DFT results

Task: estimate the PET-MAD-S 1.6 (machine-learned potential) result for intermetallic In8Al in I4/mmm.
Answer: enthalpy of formation 0.06 eV atom⁻¹

Task: estimate the DFT (r2SCAN) result for the (100) surface of PtNi2 in C2/m (11.6 Å film).
Answer: density of states within about 0.2 eV of the Fermi energy 0.811 states/eV per atom, spin polarization P close to the Fermi level -70.84 % and maximum site-projected spin moment 1.085 μB

Task: estimate the hybrid DFT (HSE06) result for a neutral Nb-on-Ta antisite (site 1 of 2) in Ta3NbW4 in Pmmm (32-atom cell, from the pure elements) (remark: doubtful: it includes the strain energy of another functional's geometry).
Answer: formation energy E_f 0.12 eV

Q: What does DFT (LDA) give for the (11-20) surface of alpha-MoB2 in P6/mmm (7.5 Å film)?
A: The work function Φ is 5.70 eV.

Q: What does HSEsol give for Co3Ni4Cu in P2/m?
A: The density of states within about 0.4 eV of the Fermi energy is 0.294 states/eV per atom, the spin polarization P close to the Fermi level is -28.21 % and the maximum site-projected spin moment is 2.139 μB.

In the lab, CdSn3Te4 (rock salt, Fm-3m) shows an optical gap of 0.8 eV (film, direct, optical transmittance).
Q: What does TASK give for the (110) surface of CdSn3Te4 in P4/mmm (9.3 Å film)?
A: The calculated direct gap Eg,dir is 0.547 eV.

Task: estimate the DFT (LDA) result for Mn2IrRh2PtAlGa in I2_12_12_1 (remark: doubtful: it includes the strain energy of another functional's geometry).
Answer: enthalpy of formation -0.43 eV atom⁻¹

Q: What does AM05 give for a neutral antimony-on-gold antisite (Sb(Au)) in gold antimonide AuSb in Fm-3m (32-atom cell) (remark: doubtful)?
A: The density of states within about 0.4 eV of the Fermi energy is 0.507 states/eV per atom.

Q: What does rVV10 give for a neutral sulfur-on-selenium antisite (S(Se)) (site 1 of 5) in Ta2W3S5Se5 in Cm (30-atom cell, from the pure elements)?
A: The formation energy E_f is -0.63 eV.

Q: What does DFT (r2SCAN) give for the (101) surface of WMo4Si3 in I4/mcm (8.7 Å film)?
A: The surface energy σ is 2.44 J/m².

Task: estimate the vdW-DF2 result for Cs2H4AsPO8 in C2 (remark: doubtful: it includes the strain energy of another functional's geometry).
Answer: mixing energy relative to CsH2PO4 and CsH2AsO4 in the Fdd2 structure 1.577 meV/atom

Task: estimate the WC result for the (100) surface of RbLi2F3 in I4/mmm (5.8 Å film) (remark: doubtful: it includes the strain energy of another functional's geometry).
Answer: surface energy σ 0.40 J/m²

Q: What does DFT (r2SCAN) give for neutral oxygen at an interstitial site (O(i)) in barium zinc silicide BaZn2Si2 in I4/mmm (25-atom cell)?
A: The density of states within about 0.4 eV of the Fermi energy is 0.211 states/eV per atom.

Q: What does PET-OMat-S (machine-learned potential) give for V4Mo5 in I4/mmm (remark: without LO-TO splitting)?
A: The maximum zone-center phonon frequency (no LO-TO splitting) is 291 cm^-1.

Task: estimate the LAK result for the lithium silver gallium sulfide LiAgGa2S4 in I-4.
Answer: calculated widest gap in the density of states around EF 2.903 eV and calculated ε(lowest unoccupied) − ε(highest occupied) 2.903 eV

Q: What does DFT (r2SCAN) give for Sc3MnN in R-3c?
A: The magnetic moment is 0.90 μB per atom.